Computed values

[GGA-PBEsol] trigonal NaLaHgBr6 (P312), at a pressure of 1 GPa: V/N = 31.3 Å^3/atom